Computed values

1T-NbTe$_2$ (P-3m1), uniaxial strain ε = +0.75% along [11-20]; optB86b-vdW; density of states within about 0.2 eV of the Fermi level 0.689 states/eV per atom; mean Fermi velocity 4.276 10⁵ m/s; energy relative to the unstrained cell 0.401 meV/atom; uniaxial stress, positive in tension 0.688 GPa
YFe$_2$Ga$_2$C (P4/mmm); PBEsol+SOC; density of states within about 0.2 eV of the Fermi level 0.632 states/eV per atom
MnCo2Al (Fm-3m), -0.8% biaxial strain in the (001) plane; GGA-PBEsol; density of states within about 0.2 eV of the Fermi level 0.518 states/eV per atom; mean Fermi velocity 1.618 10⁵ m/s; spin polarisation near the Fermi level 85.66 %; largest spin moment on one atom 2.576 μB; energy relative to the unstrained cell 1.147 meV/atom; mean in-plane stress, positive in tension -2.068 GPa
LiTl (Pm-3m); LDA (VWN); density of states within about 0.2 eV of the Fermi level 0.336 states/eV per atom; mean Fermi velocity 13.14 10⁵ m/s
CaLaAg$_4$ (Imm2); HISS; density of states within about 0.2 eV of the Fermi level 0.513 states/eV per atom
SrPd$_2$In$_5$ (C2/m), at the lattice parameters of SrCu$_2$In$_5$; HSE03; density of states within about 0.2 eV of the Fermi level 0.285 states/eV per atom
MgCuPdAu (Pmmm), on the lattice of MgPtPdAu; HSE; density of states within about 0.2 eV of the Fermi level 0.241 states/eV per atom; mean Fermi velocity 9.087 10⁵ m/s
LaAu$_2$Cu$_2$ (I4/mmm); SOGGA; density of states within about 0.2 eV of the Fermi level 0.418 states/eV per atom
Zr$_2$S (P6$_3$/mmc), uniaxial strain ε = +1.5% along [0001]; r²SCAN+SOC; density of states within about 0.2 eV of the Fermi level 0.432 states/eV per atom; energy relative to the unstrained cell 3.201 meV/atom; uniaxial stress, positive in tension 3.231 GPa
Ga3AlN3As (P3m1), +2.4% shear strain between [1-100] and [11-20]; HSE; density of states within about 0.2 eV of the Fermi level 0.048 states/eV per atom; energy relative to the unstrained cell 2.195 meV/atom; shear stress 2.126 GPa
CuO (P4$_2$/mmc), uniaxial strain ε = -0.8% along [100]; WC; density of states within about 0.2 eV of the Fermi level 0.547 states/eV per atom; mean Fermi velocity 3.004 10⁵ m/s; energy relative to the unstrained cell 0.363 meV/atom; uniaxial stress, positive in tension -1.341 GPa
Co4AlIn2Ge (Pmmm), +4.5% biaxial strain in the (001) plane; r²SCAN+rVV10; density of states within about 0.2 eV of the Fermi level 0.485 states/eV per atom; spin polarisation near the Fermi level -12.87 %; largest spin moment on one atom 1.007 μB; energy relative to the unstrained cell 41.49 meV/atom; mean in-plane stress, positive in tension 9.955 GPa
Y2Si (R-3m); GGA-PBEsol; density of states within about 0.2 eV of the Fermi level 1.216 states/eV per atom; mean Fermi velocity 2.367 10⁵ m/s
In$_4$NP$_3$ (R3m), biaxially strained by +3% in the (0001) plane; BLYP (remark: doubtful: the average over energy may be far from the value at the Fermi level itself, and can even change the other way); density of states within about 0.2 eV of the Fermi level 0.057 states/eV per atom
Rh5Ag (P4/mmm), at 4 GPa; HSE; density of states within about 0.2 eV of the Fermi level 0.850 states/eV per atom
LaIn (Imma); SCAN+rVV10; density of states within about 0.2 eV of the Fermi level 0.460 states/eV per atom; mean Fermi velocity 5.053 10⁵ m/s
CrN (P-6m2), at the lattice parameters of MoN; r²SCAN+SOC; density of states within about 0.2 eV of the Fermi level 1.548 states/eV per atom; largest spin moment on one atom 1.877 μB; largest orbital moment on one atom, in size 0.019 μB; vs measured: unstrained CrN (orthorhombic, Pnma): ordered moment 2.4 μB (for Cr)
BaFe$_2$C$_2$ (I4/mmm), biaxially strained by +1.5% in the (001) plane; HSE; density of states within about 0.2 eV of the Fermi level 0.196 states/eV per atom; energy relative to the unstrained cell 8.313 meV/atom; mean in-plane stress, positive in tension 6.419 GPa
ordered Ba$_{0.75}$Ca$_{0.25}$ (Cmmm); r²SCAN; density of states within about 0.2 eV of the Fermi level 1.238 states/eV per atom; Drude plasma energy (mean over directions) 2.250 eV; resistivity times mean free path, ρλ (mean over directions) 34.73 10⁻¹⁶ Ω m²
Mo4SnGeC2 (P-6m2); GGA-PBEsol; density of states within about 0.2 eV of the Fermi level 0.581 states/eV per atom
CaSc$_3$N (Pm-3m); GGA-PBEsol; density of states within about 0.2 eV of the Fermi level 1.381 states/eV per atom; shear modulus (Hill average) 30.45 GPa; Young's modulus (Hill average) 80.30 GPa; elastic constant C11 96.25 GPa; elastic constant C12 62.52 GPa; elastic constant C44 45.21 GPa
NbRu$_3$Co$_2$ (P-6m2); GGA-PBEsol; density of states within about 0.2 eV of the Fermi level 1.159 states/eV per atom; spin polarisation near the Fermi level 9.14 %; shear modulus (Hill average) 81.74 GPa; Young's modulus (Hill average) 222.6 GPa; elastic constant C11 374.9 GPa; elastic constant C12 246.3 GPa
CoGeSi (P21/m); GGA-PBEsol; density of states within about 0.2 eV of the Fermi level 0.304 states/eV per atom; shear modulus (Hill average) 76.17 GPa; Young's modulus (Hill average) 195.9 GPa; Drude plasma energy (mean over directions) 3.816 eV; resistivity times mean free path, ρλ (mean over directions) 17.65 10⁻¹⁶ Ω m²; Poisson's ratio (Hill average) 0.286
WRu$_3$Si$_4$ (R3), strained +2.25% in shear between [11-20] and [1-100]; HSE; density of states within about 0.2 eV of the Fermi level 0.327 states/eV per atom; energy relative to the unstrained cell 2.865 meV/atom; shear stress 3.053 GPa
W$_5$Ag (Cmmm), biaxially strained by +2% in the (001) plane; GGA-PBEsol; density of states within about 0.2 eV of the Fermi level 0.939 states/eV per atom; energy relative to the unstrained cell 17.18 meV/atom; mean in-plane stress, positive in tension 8.114 GPa
Ta$_6$AgPd$_3$ (Amm2), at the lattice parameters of Ta$_6$AgAu$_3$; r²SCAN; density of states within about 0.2 eV of the Fermi level 0.638 states/eV per atom
BaLa$_2$Ir (R3m); r²SCAN; density of states within about 0.2 eV of the Fermi level 0.945 states/eV per atom; mean Fermi velocity 3.018 10⁵ m/s; shear modulus (Hill average) 8.98 GPa; Young's modulus (Hill average) 23.70 GPa; elastic constant C11 47.11 GPa; elastic constant C12 23.33 GPa
Y$_3$Ag$_2$In (P4/mmm); HSE; density of states within about 0.2 eV of the Fermi level 0.524 states/eV per atom
WPt$_3$ (Pm-3m); SCAN; density of states within about 0.2 eV of the Fermi level 1.346 states/eV per atom; mean Fermi velocity 3.099 10⁵ m/s
Ti$_5$Ga (Cmmm), uniaxial strain ε = +2% along [001]; DFT-LDA; density of states within about 0.2 eV of the Fermi level 1.340 states/eV per atom
Cu$_2$CdPbSe$_2$Te$_2$ (Fmm2), 2 GPa; DFT-LDA; density of states within about 0.2 eV of the Fermi level 0.258 states/eV per atom
CoSb$_2$ (I4/mcm); LDA (VWN); density of states within about 0.2 eV of the Fermi level 0.855 states/eV per atom